Computed values

We ran HSE06 on phosphorus at the sulfur position (site 2 of 2) in C3NS4Y8 in R-3m (1/8 substitution) and found that its average DOS within approximately ±0.4 eV of the Fermi level is 0.087 states/eV per atom. We ran r2SCAN+D3(BJ) on SSe7Sn2Zr2 in P3m1 and found that its cell length a is 3.786 Å and its lattice parameter c is 24.61 Å.